Relaxed structures from a DFT study of Ti substituting for Mo at the (114)[1-10] symmetric tilt grain boundary in C11b MoSi2

They can include metastable forms and reference structures, such as a clean host or a free molecule. Learned potentials proposed many of the starting structures, and made any amorphous part.

A periodic cell (Mo47Si96Ti), relaxed in r2SCAN with the first 24 atoms held:
144
Lattice="6.792 -5.9819 0 6.792 5.9819 0 0 0 24.0344" pbc="T T T"
Si 7.597 -3.349 0.242
Si 5.333 2.633 0.242
Si 9.861 2.633 0.242
Mo 2.32 -0.952 0.492
Mo 6.848 -0.952 0.492
Mo 11.376 -0.952 0.492
Si 2.655 1.518 0.981
Si 7.183 1.518 0.981
Si 11.711 1.518 0.981
Si 4.716 -1.73 1.651
Si 9.244 -1.73 1.651
Si 6.98 4.252 1.651
Si 2.054 0.121 22.04
Si 6.582 0.121 22.04
Si 11.11 0.121 22.04
Si 6.552 -2.538 22.349
Si 4.288 3.444 22.349
Si 8.816 3.444 22.349
Mo 6.556 -5.119 22.925
Mo 4.292 0.863 22.925
Mo 8.82 0.863 22.925
Si 4.53 -1.563 23.307
Si 9.058 -1.563 23.307
Si 6.794 4.419 23.307
Mo 7.053 -5.201 2.061
Mo 4.79 0.78 2.061
Mo 9.317 0.78 2.062
Si 6.978 -2.635 2.559
Si 4.714 3.347 2.558
Si 9.242 3.346 2.558
Si 2.499 -0.051 3.007
Si 7.027 -0.052 3.008
Si 11.554 -0.051 3.008
Mo 4.752 -3.477 3.511
Mo 9.28 -3.478 3.51
Mo 7.016 2.504 3.51
Si 4.761 -0.904 4.05
Si 9.289 -0.904 4.051
Si 7.025 5.079 4.05
Si 7.019 -4.334 4.49
Si 4.756 1.648 4.489
Si 9.284 1.647 4.49
Mo 2.504 -1.774 4.99
Mo 7.032 -1.774 4.993
Mo 11.56 -1.773 4.991
Si 2.504 0.784 5.502
Si 7.03 0.783 5.505
Si 11.557 0.784 5.507
Si 4.768 -2.626 5.976
Si 9.297 -2.626 5.975
Si 7.034 3.357 5.974
Mo 0.246 -0.059 6.467
Mo 4.775 -0.061 6.468
Mo 9.299 -0.06 6.472
Si 7.039 -3.474 7.005
Si 4.778 2.513 7
Si 9.302 2.51 7.002
Si 2.514 -0.9 7.471
Si 7.037 -0.906 7.474
Si 11.569 -0.9 7.474
Mo 2.518 1.641 7.95
Mo 7.038 1.638 7.96
Mo 11.567 1.64 7.964
Si 4.779 -1.752 8.471
Si 9.302 -1.755 8.478
Si 7.046 4.234 8.466
Si 7.059 -5.203 8.909
Si 4.792 0.779 8.906
Si 9.31 0.778 8.912
Mo 7.03 -2.645 9.429
Mo 9.291 3.347 9.406
Mo 4.778 3.357 9.409
Si 2.541 -0.105 10.021
Si 7.057 -0.117 10.022
Si 11.57 -0.121 10.037
Si 9.36 -3.472 10.326
Si 4.78 -3.448 10.337
Si 7.064 2.528 10.333
Mo 4.844 -0.88 10.904
Mo 9.336 -0.875 10.905
Mo 7.122 5.11 10.903
Si 6.742 -4.448 11.303
Si 4.554 1.553 11.298
Si 9.073 1.562 11.284
Si 8.196 -2.674 12.178
Si 3.733 -2.596 12.251
Si 6.016 3.374 12.25
Ti 2.219 0.885 12.486
Mo 6.759 0.96 12.504
Mo 11.222 0.97 12.531
Si 6.379 -1.494 13.007
Si 10.924 -1.523 13.01
Si 1.843 -1.573 13.059
Si 4.323 1.747 13.64
Si 6.574 -4.277 13.685
Si 8.867 1.74 13.664
Mo 4.227 -0.778 14.082
Mo 8.771 -0.789 14.061
Mo 6.503 5.191 14.097
Si 8.848 -3.363 14.552
Si 4.329 -3.346 14.572
Si 6.592 2.625 14.572
Si 2.009 0.068 15.022
Si 6.549 0.056 15.023
Si 11.068 0.051 15.028
Mo 6.556 -2.496 15.52
Mo 4.297 3.473 15.524
Mo 8.826 3.472 15.544
Si 6.554 -5.085 16.081
Si 4.288 0.906 16.068
Si 8.822 0.901 16.064
Si 4.293 -1.65 16.514
Si 8.829 -1.653 16.493
Si 6.562 4.331 16.511
Mo 2.025 1.773 17.02
Mo 6.556 1.771 17.009
Mo 11.086 1.772 17.014
Si 2.033 -0.781 17.523
Si 6.562 -0.785 17.521
Si 11.089 -0.788 17.523
Si 6.562 -3.356 17.993
Si 4.298 2.623 17.993
Si 8.827 2.622 17.997
Mo 4.299 0.058 18.491
Mo 8.827 0.056 18.487
Mo 13.353 0.055 18.494
Si 4.302 -2.513 19.023
Si 8.83 -2.514 19.02
Si 6.566 3.469 19.022
Si 2.038 0.901 19.491
Si 6.568 0.899 19.489
Si 11.095 0.899 19.49
Mo 2.045 -1.642 19.985
Mo 6.573 -1.642 19.982
Mo 11.101 -1.643 19.983
Si 6.574 -4.235 20.491
Si 4.311 1.747 20.49
Si 8.839 1.746 20.49
Si 4.306 -0.783 20.929
Si 8.835 -0.784 20.928
Si 6.571 5.198 20.93
Mo 4.323 -3.35 21.431
Mo 8.851 -3.349 21.431
Mo 6.587 2.632 21.431

A periodic cell (Mo47Si96Ti), relaxed in r2SCAN with the first 24 atoms held:
144
Lattice="6.792 -5.9819 0 6.792 5.9819 0 0 0 24.0344" pbc="T T T"
Si 7.597 -3.349 0.242
Si 5.333 2.633 0.242
Si 9.861 2.633 0.242
Mo 2.32 -0.952 0.492
Mo 6.848 -0.952 0.492
Mo 11.376 -0.952 0.492
Si 2.655 1.518 0.981
Si 7.183 1.518 0.981
Si 11.711 1.518 0.981
Si 4.716 -1.73 1.651
Si 9.244 -1.73 1.651
Si 6.98 4.252 1.651
Si 2.054 0.121 22.04
Si 6.582 0.121 22.04
Si 11.11 0.121 22.04
Si 6.552 -2.538 22.349
Si 4.288 3.444 22.349
Si 8.816 3.444 22.349
Mo 6.556 -5.119 22.925
Mo 4.292 0.863 22.925
Mo 8.82 0.863 22.925
Si 4.53 -1.563 23.307
Si 9.058 -1.563 23.307
Si 6.794 4.419 23.307
Mo 7.047 -5.203 2.062
Mo 4.782 0.779 2.062
Mo 9.31 0.779 2.062
Si 6.972 -2.637 2.558
Si 4.708 3.345 2.559
Si 9.236 3.345 2.558
Si 2.491 -0.052 3.008
Si 7.018 -0.052 3.008
Si 11.546 -0.052 3.008
Mo 4.742 -3.478 3.512
Mo 9.27 -3.478 3.512
Mo 7.006 2.504 3.512
Si 4.749 -0.905 4.051
Si 9.277 -0.905 4.052
Si 7.013 5.077 4.052
Si 7.008 -4.335 4.49
Si 4.744 1.647 4.49
Si 9.272 1.647 4.49
Mo 2.491 -1.774 4.992
Mo 7.019 -1.774 4.992
Mo 11.546 -1.774 4.993
Si 2.487 0.782 5.506
Si 7.016 0.782 5.505
Si 11.543 0.782 5.506
Si 4.753 -2.628 5.975
Si 9.281 -2.628 5.975
Si 7.017 3.355 5.975
Mo 0.228 -0.061 6.471
Mo 4.756 -0.06 6.469
Mo 9.284 -0.062 6.472
Si 7.019 -3.473 7.003
Si 4.756 2.51 7.004
Si 9.285 2.51 7.003
Si 2.493 -0.904 7.472
Si 7.02 -0.904 7.471
Si 11.549 -0.903 7.474
Mo 2.491 1.637 7.964
Mo 7.019 1.637 7.961
Mo 11.547 1.637 7.962
Si 4.757 -1.752 8.472
Si 9.285 -1.754 8.473
Si 7.02 4.229 8.473
Si 7.026 -5.204 8.915
Si 4.764 0.778 8.908
Si 9.292 0.783 8.912
Mo 7.01 -2.638 9.411
Mo 4.747 3.34 9.414
Mo 9.277 3.347 9.406
Si 2.497 -0.125 10.025
Si 7.033 -0.123 10.016
Si 11.551 -0.124 10.03
Si 4.786 -3.456 10.331
Si 9.306 -3.452 10.333
Si 7.061 2.527 10.332
Mo 4.808 -0.874 10.908
Mo 9.314 -0.878 10.902
Mo 7.062 5.107 10.907
Si 6.796 -4.423 11.3
Si 9.077 1.548 11.297
Si 4.534 1.554 11.294
Si 5.99 3.34 12.248
Si 3.757 -2.629 12.261
Si 8.275 -2.645 12.277
Mo 2.211 0.936 12.507
Mo 6.779 0.932 12.489
Mo 11.277 0.961 12.508
Si 1.883 -1.534 13.017
Si 6.369 -1.535 12.97
Si 10.94 -1.513 13.006
Si 6.595 -4.266 13.689
Si 4.331 1.72 13.673
Si 8.886 1.76 13.672
Ti 8.773 -0.783 13.987
Mo 4.253 -0.785 14.084
Mo 6.548 5.196 14.079
Si 4.35 -3.343 14.576
Si 8.865 -3.33 14.565
Si 6.613 2.63 14.572
Si 6.566 0.042 15.015
Si 2.035 0.058 15.031
Si 11.101 0.058 15.017
Mo 6.571 -2.509 15.542
Mo 4.311 3.488 15.512
Mo 8.842 3.48 15.534
Si 8.838 0.894 16.048
Si 6.572 -5.083 16.073
Si 4.313 0.898 16.068
Si 8.836 -1.653 16.501
Si 4.317 -1.646 16.512
Si 6.582 4.336 16.506
Mo 2.045 1.771 17.012
Mo 6.561 1.779 17.006
Mo 11.103 1.776 17.011
Si 2.047 -0.786 17.526
Si 6.572 -0.785 17.524
Si 11.104 -0.784 17.521
Si 6.577 -3.356 17.996
Si 4.31 2.625 17.993
Si 8.837 2.619 17.988
Mo 4.309 0.06 18.491
Mo 8.838 0.06 18.485
Mo 13.366 0.058 18.49
Si 4.312 -2.513 19.021
Si 8.839 -2.511 19.015
Si 6.575 3.469 19.019
Si 2.048 0.901 19.489
Si 6.575 0.9 19.489
Si 11.105 0.901 19.489
Mo 2.052 -1.642 19.983
Mo 6.581 -1.64 19.984
Mo 11.107 -1.64 19.981
Si 6.581 -4.234 20.49
Si 4.316 1.749 20.489
Si 8.844 1.747 20.488
Si 4.311 -0.783 20.929
Si 8.839 -0.783 20.927
Si 6.575 5.198 20.929
Mo 4.327 -3.35 21.43
Mo 8.855 -3.348 21.429
Mo 6.591 2.633 21.429

A periodic cell (Mo47Si96Ti), relaxed in r2SCAN with the first 24 atoms held:
144
Lattice="6.792 -5.9819 0 6.792 5.9819 0 0 0 24.0344" pbc="T T T"
Si 7.597 -3.349 0.242
Si 5.333 2.633 0.242
Si 9.861 2.633 0.242
Mo 2.32 -0.952 0.492
Mo 6.848 -0.952 0.492
Mo 11.376 -0.952 0.492
Si 2.655 1.518 0.981
Si 7.183 1.518 0.981
Si 11.711 1.518 0.981
Si 4.716 -1.73 1.651
Si 9.244 -1.73 1.651
Si 6.98 4.252 1.651
Si 2.054 0.121 22.04
Si 6.582 0.121 22.04
Si 11.11 0.121 22.04
Si 6.552 -2.538 22.349
Si 4.288 3.444 22.349
Si 8.816 3.444 22.349
Mo 6.556 -5.119 22.925
Mo 4.292 0.863 22.925
Mo 8.82 0.863 22.925
Si 4.53 -1.563 23.307
Si 9.058 -1.563 23.307
Si 6.794 4.419 23.307
Mo 7.042 -5.202 2.059
Mo 4.779 0.78 2.059
Mo 9.306 0.78 2.059
Si 6.968 -2.635 2.556
Si 4.704 3.347 2.555
Si 9.232 3.347 2.556
Si 2.485 -0.05 3.007
Si 7.013 -0.049 3.006
Si 11.541 -0.049 3.006
Mo 4.737 -3.476 3.509
Mo 9.264 -3.476 3.509
Mo 7 2.506 3.509
Si 4.742 -0.902 4.048
Si 9.269 -0.901 4.049
Si 7.006 5.08 4.048
Si 7.001 -4.331 4.486
Si 9.264 1.65 4.489
Si 4.736 1.65 4.486
Mo 2.482 -1.771 4.989
Mo 7.01 -1.769 4.987
Mo 11.537 -1.77 4.985
Si 2.477 0.788 5.502
Si 7.005 0.788 5.503
Si 11.534 0.788 5.5
Si 4.744 -2.622 5.97
Si 9.27 -2.621 5.974
Si 7.006 3.36 5.97
Mo 0.218 -0.055 6.464
Mo 4.743 -0.054 6.465
Mo 9.272 -0.053 6.468
Si 7.007 -3.465 6.994
Si 4.74 2.512 6.991
Si 9.275 2.512 7.005
Si 2.478 -0.9 7.466
Si 7.006 -0.899 7.464
Si 11.537 -0.898 7.461
Mo 2.472 1.642 7.958
Mo 7 1.646 7.964
Mo 11.544 1.65 7.957
Si 9.27 -1.751 8.463
Si 4.737 -1.744 8.467
Si 7.001 4.239 8.462
Si 7.01 -5.198 8.904
Si 4.741 0.782 8.904
Si 9.287 0.775 8.925
Mo 7 -2.621 9.404
Mo 4.725 3.348 9.385
Mo 9.259 3.352 9.403
Si 2.483 -0.12 10.019
Si 6.982 -0.101 10.008
Si 11.551 -0.101 10.001
Si 4.782 -3.445 10.33
Si 9.288 -3.427 10.336
Si 7.028 2.555 10.328
Mo 4.765 -0.869 10.901
Mo 7.043 5.118 10.896
Ti 9.353 -0.88 10.986
Si 6.811 -4.418 11.284
Si 4.519 1.565 11.269
Si 9.04 1.563 11.263
Si 3.715 -2.655 12.248
Si 8.298 -2.667 12.297
Si 6.003 3.368 12.256
Mo 2.223 0.927 12.518
Mo 11.267 0.925 12.51
Mo 6.702 0.974 12.521
Si 1.865 -1.528 13.006
Si 6.427 -1.509 12.97
Si 10.979 -1.545 13.127
Si 6.603 -4.256 13.663
Si 4.353 1.717 13.666
Si 8.857 1.704 13.66
Mo 4.287 -0.795 14.074
Mo 8.83 -0.796 14.099
Mo 6.539 5.201 14.087
Si 4.353 -3.354 14.576
Si 8.891 -3.367 14.597
Si 6.62 2.629 14.58
Si 2.062 0.042 15.031
Si 6.579 0.043 15.025
Si 11.105 0.063 15.048
Mo 6.59 -2.513 15.526
Mo 4.328 3.469 15.548
Mo 8.852 3.473 15.53
Si 6.587 -5.082 16.074
Si 4.325 0.896 16.07
Si 8.848 0.902 16.073
Si 4.327 -1.657 16.507
Si 8.851 -1.654 16.517
Si 6.592 4.329 16.516
Mo 2.055 1.765 17.016
Mo 6.581 1.767 17.016
Mo 11.109 1.769 17.018
Si 2.057 -0.791 17.526
Si 6.583 -0.789 17.526
Si 11.115 -0.789 17.532
Si 6.585 -3.361 17.994
Si 4.321 2.616 18.007
Si 8.847 2.62 17.995
Mo 4.318 0.053 18.49
Mo 8.845 0.053 18.49
Mo 13.375 0.055 18.492
Si 4.319 -2.516 19.024
Si 8.847 -2.517 19.026
Si 6.583 3.466 19.025
Si 2.055 0.895 19.494
Si 6.582 0.897 19.492
Si 11.111 0.898 19.492
Mo 2.058 -1.644 19.983
Mo 6.586 -1.644 19.982
Mo 11.114 -1.644 19.986
Si 6.585 -4.236 20.492
Si 4.321 1.744 20.494
Si 8.849 1.745 20.492
Si 4.315 -0.785 20.93
Si 8.843 -0.785 20.93
Si 6.579 5.197 20.931
Mo 4.33 -3.351 21.429
Mo 8.858 -3.351 21.43
Mo 6.594 2.631 21.43

A periodic cell (Mo47Si96Ti), relaxed in r2SCAN with the first 24 atoms held:
144
Lattice="6.792 -5.9819 0 6.792 5.9819 0 0 0 24.0344" pbc="T T T"
Si 7.597 -3.349 0.242
Si 5.333 2.633 0.242
Si 9.861 2.633 0.242
Mo 2.32 -0.952 0.492
Mo 6.848 -0.952 0.492
Mo 11.376 -0.952 0.492
Si 2.655 1.518 0.981
Si 7.183 1.518 0.981
Si 11.711 1.518 0.981
Si 4.716 -1.73 1.651
Si 9.244 -1.73 1.651
Si 6.98 4.252 1.651
Si 2.054 0.121 22.04
Si 6.582 0.121 22.04
Si 11.11 0.121 22.04
Si 6.552 -2.538 22.349
Si 4.288 3.444 22.349
Si 8.816 3.444 22.349
Mo 6.556 -5.119 22.925
Mo 4.292 0.863 22.925
Mo 8.82 0.863 22.925
Si 4.53 -1.563 23.307
Si 9.058 -1.563 23.307
Si 6.794 4.419 23.307
Mo 7.045 -5.2 2.061
Mo 4.781 0.781 2.062
Mo 9.309 0.781 2.063
Si 6.971 -2.633 2.558
Si 4.707 3.348 2.558
Si 9.235 3.348 2.558
Si 2.489 -0.048 3.008
Si 7.017 -0.049 3.011
Si 11.545 -0.048 3.008
Mo 4.741 -3.474 3.512
Mo 9.268 -3.473 3.512
Mo 7.005 2.507 3.513
Si 4.747 -0.9 4.051
Si 9.275 -0.9 4.052
Si 7.011 5.082 4.051
Si 7.005 -4.328 4.491
Si 4.742 1.652 4.491
Si 9.27 1.652 4.492
Mo 2.488 -1.768 4.992
Mo 7.015 -1.764 4.997
Mo 11.544 -1.768 4.992
Si 2.484 0.787 5.501
Si 7.012 0.786 5.516
Si 11.541 0.789 5.504
Si 4.744 -2.618 5.976
Si 9.283 -2.618 5.974
Si 7.014 3.357 5.975
Mo 0.227 -0.054 6.467
Mo 4.741 -0.044 6.474
Mo 9.289 -0.047 6.476
Si 7.013 -3.486 6.979
Si 4.754 2.521 7.003
Si 9.28 2.519 7.005
Si 2.494 -0.898 7.474
Si 7.014 -0.912 7.496
Si 11.544 -0.897 7.474
Mo 7.015 1.648 7.965
Mo 2.471 1.657 7.969
Mo 11.556 1.655 7.963
Si 4.758 -1.747 8.482
Si 9.276 -1.745 8.475
Si 7.019 4.244 8.467
Si 7.023 -5.191 8.916
Si 4.76 0.79 8.916
Si 9.293 0.788 8.916
Mo 9.27 3.349 9.414
Mo 4.748 3.357 9.405
Ti 7.016 -2.6 9.515
Si 2.494 -0.121 10.021
Si 7.02 -0.078 10.041
Si 11.562 -0.122 10.029
Si 4.788 -3.451 10.341
Si 9.338 -3.452 10.33
Si 7.042 2.545 10.336
Mo 4.771 -0.854 10.906
Mo 9.331 -0.865 10.91
Mo 7.063 5.097 10.896
Si 6.787 -4.448 11.295
Si 4.543 1.572 11.29
Si 9.052 1.56 11.285
Si 8.257 -2.659 12.232
Si 3.721 -2.636 12.246
Si 6.019 3.36 12.271
Mo 2.231 0.932 12.511
Mo 11.243 0.945 12.532
Mo 6.729 0.961 12.523
Si 1.867 -1.534 13.014
Si 6.405 -1.515 12.967
Si 10.929 -1.533 13.003
Si 6.596 -4.285 13.679
Si 4.341 1.726 13.667
Si 8.867 1.724 13.666
Mo 4.276 -0.79 14.073
Mo 8.797 -0.794 14.068
Mo 6.532 5.186 14.093
Si 4.348 -3.356 14.572
Si 8.876 -3.359 14.569
Si 6.613 2.623 14.582
Si 2.042 0.041 15.027
Si 6.569 0.04 15.024
Si 11.091 0.04 15.029
Mo 6.582 -2.515 15.52
Mo 4.316 3.468 15.532
Mo 8.845 3.47 15.533
Si 6.576 -5.089 16.071
Si 4.314 0.895 16.068
Si 8.838 0.895 16.067
Si 4.32 -1.659 16.506
Si 8.845 -1.657 16.502
Si 6.58 4.325 16.512
Mo 2.046 1.765 17.01
Mo 6.574 1.764 17.013
Mo 11.1 1.765 17.012
Si 2.051 -0.791 17.524
Si 6.578 -0.792 17.52
Si 11.104 -0.792 17.524
Si 6.578 -3.364 17.99
Si 4.314 2.618 17.993
Si 8.842 2.618 17.994
Mo 4.312 0.052 18.488
Mo 8.84 0.052 18.487
Mo 13.368 0.052 18.49
Si 4.314 -2.518 19.021
Si 8.841 -2.518 19.02
Si 6.577 3.463 19.023
Si 2.05 0.896 19.489
Si 6.578 0.895 19.49
Si 11.106 0.896 19.49
Mo 2.054 -1.645 19.982
Mo 6.582 -1.645 19.98
Mo 11.11 -1.645 19.982
Si 6.582 -4.237 20.489
Si 4.317 1.744 20.49
Si 8.846 1.744 20.49
Si 4.313 -0.786 20.928
Si 8.84 -0.786 20.928
Si 6.576 5.196 20.929
Mo 4.328 -3.351 21.429
Mo 8.856 -3.351 21.428
Mo 6.592 2.63 21.429

A periodic cell (Mo47Si96Ti), relaxed in r2SCAN with the first 24 atoms held:
144
Lattice="6.792 -5.9819 0 6.792 5.9819 0 0 0 24.0344" pbc="T T T"
Si 7.597 -3.349 0.242
Si 5.333 2.633 0.242
Si 9.861 2.633 0.242
Mo 2.32 -0.952 0.492
Mo 6.848 -0.952 0.492
Mo 11.376 -0.952 0.492
Si 2.655 1.518 0.981
Si 7.183 1.518 0.981
Si 11.711 1.518 0.981
Si 4.716 -1.73 1.651
Si 9.244 -1.73 1.651
Si 6.98 4.252 1.651
Si 2.054 0.121 22.04
Si 6.582 0.121 22.04
Si 11.11 0.121 22.04
Si 6.552 -2.538 22.349
Si 4.288 3.444 22.349
Si 8.816 3.444 22.349
Mo 6.556 -5.119 22.925
Mo 4.292 0.863 22.925
Mo 8.82 0.863 22.925
Si 4.53 -1.563 23.307
Si 9.058 -1.563 23.307
Si 6.794 4.419 23.307
Mo 7.044 -5.203 2.061
Mo 4.78 0.779 2.061
Mo 9.308 0.779 2.061
Si 6.97 -2.637 2.558
Si 4.706 3.345 2.558
Si 9.234 3.345 2.559
Si 2.488 -0.052 3.008
Si 7.016 -0.052 3.008
Si 11.544 -0.052 3.008
Mo 4.739 -3.478 3.512
Mo 9.267 -3.478 3.512
Mo 7.003 2.504 3.511
Si 4.745 -0.905 4.051
Si 9.273 -0.905 4.051
Si 7.009 5.077 4.051
Si 7.004 -4.336 4.49
Si 4.74 1.646 4.49
Si 9.268 1.646 4.49
Mo 2.486 -1.775 4.992
Mo 7.014 -1.775 4.991
Mo 11.542 -1.775 4.991
Si 2.482 0.782 5.505
Si 7.01 0.781 5.506
Si 11.538 0.782 5.506
Si 4.748 -2.628 5.975
Si 9.276 -2.628 5.974
Si 7.012 3.354 5.974
Mo 0.222 -0.061 6.469
Mo 4.749 -0.061 6.47
Mo 9.278 -0.061 6.469
Si 7.014 -3.473 7.003
Si 4.75 2.51 7.002
Si 9.278 2.509 7.004
Si 2.486 -0.905 7.472
Si 7.013 -0.906 7.473
Si 11.542 -0.904 7.472
Mo 2.485 1.636 7.96
Mo 7.013 1.637 7.961
Mo 11.54 1.637 7.963
Si 4.748 -1.755 8.474
Si 9.277 -1.756 8.47
Si 7.013 4.23 8.47
Si 7.018 -5.201 8.915
Si 4.756 0.78 8.909
Si 9.284 0.776 8.912
Mo 7.004 -2.64 9.408
Mo 4.739 3.345 9.404
Mo 9.268 3.343 9.411
Si 2.49 -0.124 10.017
Si 7.018 -0.124 10.018
Si 11.546 -0.125 10.026
Si 4.787 -3.458 10.335
Si 9.309 -3.452 10.334
Si 7.042 2.534 10.333
Mo 4.782 -0.87 10.908
Mo 9.31 -0.878 10.905
Mo 7.051 5.109 10.9
Si 6.804 -4.427 11.311
Si 4.545 1.564 11.287
Si 9.054 1.551 11.294
Si 3.715 -2.64 12.246
Si 8.272 -2.647 12.283
Si 6.01 3.354 12.265
Mo 2.244 0.933 12.492
Mo 11.264 0.941 12.502
Mo 6.743 0.963 12.5
Si 1.864 -1.522 13.005
Si 6.394 -1.499 12.961
Si 10.937 -1.531 13.011
Si 6.584 -4.251 13.702
Si 4.342 1.74 13.668
Si 8.873 1.728 13.676
Mo 4.272 -0.784 14.06
Mo 8.82 -0.773 14.069
Mo 6.526 5.187 14.077
Si 8.867 -3.359 14.577
Si 4.358 -3.345 14.572
Si 6.614 2.628 14.577
Si 2.035 0.044 15.028
Si 11.091 0.047 15.032
Si 6.575 0.053 15.012
Ti 6.587 -2.503 15.498
Mo 4.322 3.472 15.529
Mo 8.841 3.48 15.528
Si 6.569 -5.076 16.069
Si 4.316 0.902 16.064
Si 8.842 0.902 16.067
Si 4.325 -1.657 16.504
Si 8.837 -1.649 16.497
Si 6.582 4.338 16.508
Mo 2.047 1.769 17.011
Mo 6.575 1.775 17.009
Mo 11.097 1.77 17.016
Si 2.053 -0.789 17.52
Si 6.58 -0.806 17.499
Si 11.1 -0.79 17.522
Si 6.576 -3.363 17.992
Si 4.316 2.625 17.991
Si 8.84 2.626 17.992
Mo 4.306 0.062 18.487
Mo 8.847 0.062 18.491
Mo 13.368 0.053 18.494
Si 4.31 -2.515 19.023
Si 8.843 -2.514 19.021
Si 6.577 3.466 19.019
Si 2.049 0.898 19.491
Si 6.578 0.895 19.48
Si 11.106 0.899 19.491
Mo 2.054 -1.641 19.984
Mo 6.581 -1.641 19.986
Mo 11.11 -1.642 19.984
Si 6.582 -4.232 20.484
Si 4.317 1.747 20.488
Si 8.845 1.747 20.488
Si 4.313 -0.783 20.928
Si 8.839 -0.783 20.928
Si 6.576 5.199 20.928
Mo 4.328 -3.349 21.433
Mo 8.855 -3.349 21.432
Mo 6.592 2.632 21.429

A slab (Mo47Si96Ti, net moment 0.9 μB), relaxed in r2SCAN with the first 24 atoms held:
144
Lattice="6.792 -5.9819 0 6.792 5.9819 0 0 0 35.92" pbc="T T F"
Si 2.052 0.13 16.226
Si 6.58 0.13 16.226
Si 11.108 0.13 16.226
Si 6.548 -2.53 16.537
Si 4.284 3.452 16.537
Si 8.812 3.452 16.537
Mo 6.553 -5.111 17.121
Mo 4.289 0.871 17.121
Mo 8.817 0.871 17.121
Si 4.532 -1.551 17.494
Si 9.06 -1.551 17.494
Si 6.796 4.431 17.494
Si 7.612 -3.339 18.455
Si 5.348 2.643 18.455
Si 9.876 2.643 18.455
Mo 2.321 -0.945 18.718
Mo 6.849 -0.945 18.718
Mo 11.377 -0.945 18.718
Si 2.659 1.523 19.21
Si 7.187 1.523 19.21
Si 11.715 1.523 19.21
Si 4.719 -1.729 19.872
Si 9.247 -1.729 19.872
Si 6.983 4.253 19.872
Si 4.607 -2.659 6.505
Si 8.845 -2.725 6.464
Si 6.289 3.325 6.503
Ti 2.053 0.831 6.784
Mo 6.59 0.94 6.884
Mo 11.095 0.94 6.884
Si 6.627 -1.55 7.247
Si 11.058 -1.552 7.248
Si 2.05 -1.683 7.312
Si 6.569 -4.219 7.648
Si 4.328 1.766 7.648
Si 8.843 1.77 7.624
Mo 4.313 -0.795 8.263
Mo 8.842 -0.826 8.26
Mo 6.58 5.186 8.264
Si 4.281 -3.392 8.802
Si 8.843 -3.395 8.776
Si 6.611 2.591 8.801
Si 2.05 0.061 9.212
Si 6.572 0.058 9.234
Si 11.115 0.059 9.234
Mo 6.571 -2.5 9.712
Mo 4.322 3.482 9.713
Mo 8.843 3.474 9.725
Si 6.581 -5.055 10.208
Si 4.312 0.927 10.208
Si 8.842 0.925 10.207
Si 8.843 -1.653 10.681
Si 4.318 -1.639 10.69
Si 6.577 4.342 10.691
Mo 2.051 1.77 11.227
Mo 6.582 1.774 11.226
Mo 11.106 1.774 11.226
Si 2.051 -0.782 11.703
Si 6.58 -0.786 11.705
Si 11.106 -0.785 11.705
Si 6.578 -3.359 12.179
Si 4.318 2.623 12.179
Si 8.844 2.618 12.192
Mo 4.315 0.063 12.679
Mo 8.843 0.06 12.677
Mo 13.371 0.063 12.68
Si 4.314 -2.507 13.211
Si 8.842 -2.51 13.208
Si 6.578 3.475 13.211
Si 2.05 0.908 13.677
Si 6.578 0.904 13.68
Si 11.106 0.904 13.68
Mo 2.054 -1.634 14.181
Mo 6.582 -1.635 14.179
Mo 11.11 -1.635 14.179
Si 6.581 -4.227 14.678
Si 4.317 1.755 14.678
Si 8.845 1.754 14.679
Si 4.312 -0.773 15.113
Si 8.839 -0.775 15.113
Si 6.575 5.209 15.113
Mo 4.327 -3.342 15.627
Mo 8.854 -3.341 15.627
Mo 6.59 2.64 15.627
Mo 7.045 -5.198 20.284
Mo 4.781 0.784 20.284
Mo 9.309 0.784 20.284
Si 6.971 -2.632 20.782
Si 4.707 3.35 20.782
Si 9.235 3.35 20.782
Si 2.488 -0.047 21.236
Si 7.016 -0.047 21.236
Si 11.544 -0.047 21.236
Mo 4.738 -3.473 21.734
Mo 9.266 -3.473 21.735
Mo 7.002 2.509 21.734
Si 4.745 -0.902 22.273
Si 9.273 -0.902 22.273
Si 7.009 5.08 22.273
Si 7.003 -4.332 22.712
Si 4.739 1.65 22.712
Si 9.267 1.65 22.712
Mo 2.485 -1.769 23.214
Mo 7.013 -1.769 23.214
Mo 11.541 -1.769 23.214
Si 2.479 0.79 23.738
Si 7.007 0.79 23.738
Si 11.535 0.79 23.738
Si 4.747 -2.625 24.2
Si 9.275 -2.625 24.2
Si 7.011 3.357 24.2
Mo 0.217 -0.057 24.69
Mo 4.745 -0.057 24.69
Mo 9.273 -0.057 24.69
Si 7.012 -3.47 25.229
Si 4.748 2.512 25.229
Si 9.277 2.512 25.229
Si 2.482 -0.901 25.708
Si 7.01 -0.901 25.708
Si 11.538 -0.901 25.708
Mo 2.482 1.649 26.192
Mo 7.01 1.649 26.192
Mo 11.538 1.649 26.192
Si 4.745 -1.771 26.679
Si 9.273 -1.771 26.679
Si 7.009 4.21 26.679
Si 7.031 -5.211 27.121
Si 4.767 0.771 27.121
Si 9.295 0.771 27.121
Mo 7.006 -2.631 27.639
Mo 4.742 3.351 27.639
Mo 9.27 3.351 27.639
Si 2.47 -0.079 28.255
Si 6.998 -0.079 28.255
Si 11.526 -0.079 28.255
Si 4.682 -3.392 28.65
Si 9.21 -3.392 28.65
Si 6.946 2.59 28.65
Mo 4.742 -0.885 29.031
Mo 9.27 -0.885 29.031
Mo 7.006 5.096 29.031
Si 6.708 -4.49 29.423
Si 4.444 1.492 29.422
Si 8.972 1.492 29.422
